compound; space group; functional; remark; formation enthalpy [eV atom⁻¹]
Ag2InScSe3S; P1; DFT (LDA); doubtful: it includes the strain energy of another functional's geometry; -0.7
NaCuHgSnS4; I-4; DFT-HSE06; -; -0.6
Ti2ZrMoC4; Pmmm; DFT-HSE06; doubtful: it includes the strain energy of another functional's geometry; -0.7
Zr2Ti2PbP; I4mm; DFT-r2SCAN; -; -0.7
GaO; Immm; RPA@r²SCAN; -; -1.7
SrMgPd6; P4/mmm; SOGGA; -; -0.3
HgPbSn2Te4; P2/m; PET-OMAD-S (machine-learned potential); -; -0.2
SrGaInS4; P4/nbm; AM05; doubtful: it includes the strain energy of another functional's geometry; -1.0